GaAl4PAs4 (R3m, rhombohedral) | HSE12 | calculated smallest direct gap 2.585 eV | hole mass (harmonic mean over directions) 0.249 m_e
AgCdCl3 (P-31m, trigonal) | LDA | calculated smallest direct gap 2.158 eV
Cd2CaCs2Se4 (C2/m, monoclinic) | HSE06 | calculated smallest direct gap 2.487 eV
Zn3BeSeTe3 (Amm2, orthorhombic) | PBEsol | calculated smallest direct gap 1.124 eV
CdNaAsO4 (I-4, tetragonal) | HSE06 | calculated smallest direct gap 4.457 eV
half-Heusler RhHfAs (F-43m, cubic) | SCAN | calculated smallest direct gap 0.461 eV
CaInCl3 (Cmcm), on the lattice of CaInBr3 | GW (G0W0@r²SCAN) | calculated smallest direct gap 5.655 eV
HgAg2Cl2Br2 (C2, monoclinic), applied [001]–[010] shear of +1.12% | evGW@r²SCAN | calculated smallest direct gap 3.588 eV
hexagonal gallium sesquisulfide (P61, hexagonal) | PBEsol | calculated smallest direct gap 1.741 eV; vs measured: Ga2S3 (α, monoclinic, Cc): optical gap 3.44 eV
HgMgAg2F6 (R-3, rhombohedral) | GW (G0W0@PBEsol) | calculated smallest direct gap 3.395 eV
CdAuCuGeS3Te (P1, triclinic), at a pressure of 4 GPa | HSE06 (remark: doubtful: two programs disagree under PBEsol) | calculated smallest direct gap 1.198 eV
InLi2BS4 (I-4, tetragonal) | PBEsol | calculated smallest direct gap 2.984 eV
InBNAs (R3m, rhombohedral) | HISS (remark: doubtful) | calculated smallest direct gap 0.541 eV
AlBAs2 (P-4m2) | RS-DDH | calculated smallest direct gap 1.176 eV
ordered Ge0.2Si0.8C (Imm2, orthorhombic) | DD-r²SCANH | calculated smallest direct gap 2.548 eV
ordered In0.5Al0.5N (R3m, rhombohedral) | MGGAC | calculated smallest direct gap 1.456 eV; vs measured: In0.5Al0.5N (alloy, wurtzite, P63mc): optical gap 2.56 eV (film, sputtered on sapphire, degenerate n-type 10^20-10^21 cm-3, Burstein-Moss shifted)
Y2MgF8 (C2/m, monoclinic), -1.5% [010] uniaxial strain | HSE06 | calculated smallest direct gap 9.606 eV
Cd2Mg2SSe3 (P3m1, trigonal), -1% (11-20) biaxial strain | DD-r²SCANH | calculated smallest direct gap 2.942 eV
CsHF (C2/m, monoclinic) | DSH | calculated smallest direct gap 10.97 eV
InRb2H5 (I4mm, tetragonal) | HSE06 | calculated smallest direct gap 2.564 eV | hole mass (harmonic mean over directions) 1.072 m_e
wurtzite CdSe (P63mc), -0.75% uniaxial strain along [11-20] | PBEsol | calculated smallest direct gap 0.516 eV; vs measured: unstrained CdSe (P63mc): band gap 1.74 eV (300 K)
ordered ZnS0.5Se0.5 (Pmm2, orthorhombic) | HSE06 | calculated smallest direct gap 2.766 eV
GaAl3N3P (Amm2), -1% uniaxial strain along [010] | HSE06 | calculated smallest direct gap 0.427 eV
AgCu2PS4 (Pmn21), +0.8% biaxial strain in the (001) plane | PBEsol | calculated smallest direct gap 1.187 eV